First-principles data

Calculations on Ag₃ScF₁₂ (R3̄, No. 148) with r²SCAN+rVV10 yield a net magnetic moment μ of 0.00 μ_B/atom.